Within rev-vdW-DF2, ordered Sn<sub>0.25</sub>Ge<sub>0.75</sub>S<sub>0.25</sub>Se<sub>0.75</sub> (Pm) (under uniaxial strain of +2.4% in the [010] direction) is found to have a V/N of 24.0 Å³ per atom. Within PBE+D3(BJ), MgSbSe<sub>3</sub> (R-3) is found to have a V/N of 25.8 Å³ per atom. Li2Zn2PAs (R3m) was studied in AM05, where its V/N equals 16.3 Å³ per atom. Within PET-OMat-S (machine-learned potential), WNbCN (Pmm2) is found to have a V/N of 10.9 Å³ per atom.